DFT results

When copper substituting for hafnium in HfSiO4 (I4_1/amd) is calculated with DFT-HSE06, the distance from the Cu atom to its nearest neighbour, O (charge -3) is 2.18 Å and the displacement of the Cu atom from the lattice site (charge -3) is 0.01 Å.